| compound | symmetry | functional | remark | result |
|---|---|---|---|---|
| IrPd2Te6 | P-31m | PBEsol | - | lowest optical phonon frequency at Γ (imaginary shown as negative) 81.66 cm-1 |
| Y3Ag2Al | P-3m1 | PBEsol | - | lowest optical phonon frequency at Γ (imaginary shown as negative) 55.30 cm-1 |
| InNiO3 | R3c | PET-OMat-S (machine-learned potential) | - | lowest optical phonon frequency at Γ (imaginary shown as negative) 100.9 cm-1 |
| aluminum vanadium oxide AlVO4 | Cmcm | PET-OMat-S (machine-learned potential) | - | lowest optical phonon frequency at Γ (imaginary shown as negative) 196.8 cm-1 |
| intermetallic Rh4NiZn | C2/m | PET-OMat-S (machine-learned potential) | - | lowest optical phonon frequency at Γ (imaginary shown as negative) 104.2 cm-1 |
| intermetallic YRhAu2 | I-4m2 | PBEsol | - | lowest optical phonon frequency at Γ (imaginary shown as negative) 97.28 cm-1 |
| intermetallic Co2AgCu2Al5 | Cm | PBEsol | - | lowest optical phonon frequency at Γ (imaginary shown as negative) 94.21 cm-1 |
| intermetallic BaCaZnBi2 | Cmc21 | PBEsol | - | lowest optical phonon frequency at Γ (imaginary shown as negative) 39.88 cm-1 |
| intermetallic Sc3Rh2PdGa3 | P-62m | PET-OMat-S (machine-learned potential) | - | lowest optical phonon frequency at Γ (imaginary shown as negative) 91.83 cm-1 |
| CdZn4Se4Te | Imm2 | PBEsol | - | lowest optical phonon frequency at Γ (imaginary shown as negative) 34.76 cm-1 |
| intermetallic Pt2Pd3Cu | P4/mmm | PBEsol | - | lowest optical phonon frequency at Γ (imaginary shown as negative) 63.87 cm-1 |
| intermetallic TaW4Mo5 | P4/mmm | EAM (force field) | - | lowest optical phonon frequency at Γ (imaginary shown as negative) 59.46 cm-1 |
| intermetallic ScPt3Ga3 | R-3 | MACE-MPA-0 (machine-learned potential) | - | lowest optical phonon frequency at Γ (imaginary shown as negative) 58.83 cm-1 |
| Fe2Ni | Pnma | PET-OMat-S (machine-learned potential) | - | lowest optical phonon frequency at Γ (imaginary shown as negative) 96.08 cm-1 |
| Pd2InGa | P63/mmc | PET-OMAD-S (machine-learned potential) | - | lowest optical phonon frequency at Γ (imaginary shown as negative) 65.45 cm-1 |
| intermetallic Au5Zn2Al2 | C2/m | PET-OMAD-S (machine-learned potential) | - | lowest optical phonon frequency at Γ (imaginary shown as negative) 31.33 cm-1 |
| Ta3Ga2N | P4132 | PBEsol | - | lowest optical phonon frequency at Γ (imaginary shown as negative) 95.04 cm-1 |
| intermetallic Pt4Ni5 | I4/mmm | SevenNet-0 (machine-learned potential) | - | lowest optical phonon frequency at Γ (imaginary shown as negative) 80.54 cm-1 |
| intermetallic MgZrPtAg | F-43m | SevenNet-0 (machine-learned potential) | - | lowest optical phonon frequency at Γ (imaginary shown as negative) 56.88 cm-1 |
| intermetallic Cr8Ru | I4/mmm | r2SCAN | - | lowest optical phonon frequency at Γ (imaginary shown as negative) 160.2 cm-1 |
| francium scandium silver chloride Fr2ScAgCl6 | Fm-3m | PBEsol | - | lowest optical phonon frequency at Γ (imaginary shown as negative) 40.17 cm-1 |
| hafnium tantalum selenide Hf3TaSe8 | P2/m | rVV10 | - | lowest optical phonon frequency at Γ (imaginary shown as negative) 39.89 cm-1 |
| Sn3AsTe2 | I4/mmm | LDA | - | lowest optical phonon frequency at Γ (imaginary shown as negative) -44.23 cm-1 |
| intermetallic La3Rh2CuIn3 | P-62m | PET-OMAD-S (machine-learned potential) | - | lowest optical phonon frequency at Γ (imaginary shown as negative) 60.04 cm-1 |
| SrMnZrN3 | P21/m | PBEsol | - | lowest optical phonon frequency at Γ (imaginary shown as negative) 97.79 cm-1 |
| intermetallic La3RhPt2In3 | P-62m | PBEsol | - | lowest optical phonon frequency at Γ (imaginary shown as negative) 69.92 cm-1 |
| tungsten titanium vanadium carbide WTi2VC4 | R3m | PET-OMAD-S (machine-learned potential) | - | lowest optical phonon frequency at Γ (imaginary shown as negative) 98.24 cm-1 |
| calcium gallium silicide Ca3Ga4Si2 | C2/m | PBEsol | - | lowest optical phonon frequency at Γ (imaginary shown as negative) 43.83 cm-1 |
| intermetallic Co2NiGa3 | P-3m1 | r2SCAN | doubtful | lowest optical phonon frequency at Γ (imaginary shown as negative) 83.54 cm-1 |
| intermetallic Ta3Al2 | P4/mbm | PET-OMAD-S (machine-learned potential) | - | lowest optical phonon frequency at Γ (imaginary shown as negative) 81.35 cm-1 |
| Al4P3As | P3m1 | PBEsol | - | lowest optical phonon frequency at Γ (imaginary shown as negative) 64.99 cm-1; average electronic part of the relative permittivity 8.686; n∞ (orientational average) 2.947 |
| intermetallic Co3Pt | I4/mmm | MACE-MPA-0 (machine-learned potential) | - | lowest optical phonon frequency at Γ (imaginary shown as negative) 94.29 cm-1 |